First-principles data

potassium copper gallium fluoride KCuGaF6 (space group Pnma) by r²SCAN+U => ⟨V_Bader⟩(K) 20.7 Å³, ⟨V_Bader⟩(Cu) 8.9 Å³, ⟨V_Bader⟩(Ga) 6.4 Å³, ⟨V_Bader⟩(F) 13.9 Å³
Ni14IrZn (space group Amm2) by DFT (r2SCAN) => ⟨V_Bader⟩(Ni) 10.7 Å³, ⟨V_Bader⟩(Ir) 16.0 Å³, ⟨V_Bader⟩(Zn) 9.9 Å³
CaCu4In8 (space group I4/mmm) by DFT (r2SCAN) => ⟨V_Bader⟩(Ca) 15.1 Å³, ⟨V_Bader⟩(Cu) 16.0 Å³, ⟨V_Bader⟩(In) 22.7 Å³
fluorite-type scandium(II) hydride (space group Fm-3m) by DFT (r2SCAN) => ⟨V_Bader⟩(Sc) 10.7 Å³, ⟨V_Bader⟩(H) 8.2 Å³
ZrTe2 (zirconium(IV) telluride) (space group R-3m) by r²SCAN+rVV10 => ⟨V_Bader⟩(Zr) 15.0 Å³, ⟨V_Bader⟩(Te) 40.6 Å³
Pt-Ag-Au compound PtAg4Au (space group C2/m) by DFT (r2SCAN) => ⟨V_Bader⟩(Pt) 19.2 Å³, ⟨V_Bader⟩(Ag) 15.8 Å³, ⟨V_Bader⟩(Au) 19.0 Å³
copper indium tin selenide Cu2InSnSe4 (space group I-42m) by r²SCAN+rVV10 => ⟨V_Bader⟩(Cu) 15.7 Å³, ⟨V_Bader⟩(In) 21.5 Å³, ⟨V_Bader⟩(Sn) 25.7 Å³, ⟨V_Bader⟩(Se) 30.6 Å³
Sr2InSnN (space group P21/m) by r²SCAN+rVV10 => ⟨V_Bader⟩(Sr) 20.6 Å³, ⟨V_Bader⟩(In) 27.3 Å³, ⟨V_Bader⟩(Sn) 45.9 Å³, ⟨V_Bader⟩(N) 21.1 Å³
La-Cu-Zn compound La2Cu3Zn6 (space group P-62m) by DFT (r2SCAN) => ⟨V_Bader⟩(La) 22.6 Å³, ⟨V_Bader⟩(Cu) 17.9 Å³, ⟨V_Bader⟩(Zn) 17.0 Å³
C2H6N2O (space group P2_12_12_1) by r²SCAN+rVV10 => ⟨V_Bader⟩(C) 6.6 Å³, ⟨V_Bader⟩(H) 4.6 Å³, ⟨V_Bader⟩(O) 16.2 Å³, ⟨V_Bader⟩(N) 15.8 Å³
TiTa3C2As2 (space group P3m1) by DFT (r2SCAN) => ⟨V_Bader⟩(Ti) 9.1 Å³, ⟨V_Bader⟩(Ta) 12.4 Å³, ⟨V_Bader⟩(C) 12.3 Å³, ⟨V_Bader⟩(As) 20.3 Å³
Zr-Fe-Ga compound ZrFeGa (space group Imma) by DFT (r2SCAN) => ⟨V_Bader⟩(Zr) 15.4 Å³, ⟨V_Bader⟩(Fe) 15.3 Å³, ⟨V_Bader⟩(Ga) 16.9 Å³
Mg-Ag-Au compound Mg2Ag2Au3 (space group C2/m) by DFT (r2SCAN) => ⟨V_Bader⟩(Mg) 6.0 Å³, ⟨V_Bader⟩(Ag) 21.4 Å³, ⟨V_Bader⟩(Au) 22.5 Å³
potassium erbium bismuth telluride K2ErBiTe4 (space group P2/m) by r²SCAN+rVV10 => ⟨V_Bader⟩(K) 22.5 Å³, ⟨V_Bader⟩(Er) 17.3 Å³, ⟨V_Bader⟩(Bi) 26.2 Å³, ⟨V_Bader⟩(Te) 48.6 Å³
terbium cobalt iodide Tb7CoI12 (space group R-3) by r²SCAN+rVV10 => ⟨V_Bader⟩(Tb) 19.1 Å³, ⟨V_Bader⟩(Co) 30.4 Å³, ⟨V_Bader⟩(I) 46.8 Å³
C9H9ClN2O2 (space group P-1) by r²SCAN+rVV10 => ⟨V_Bader⟩(C) 8.6 Å³, ⟨V_Bader⟩(H) 5.8 Å³, ⟨V_Bader⟩(O) 17.5 Å³, ⟨V_Bader⟩(N) 12.8 Å³, ⟨V_Bader⟩(Cl) 27.5 Å³